* Mn2Cr3AlS8 in R-3m, rhombohedral: HSE06 magnetic moment per atom 0.07 μ_B/atom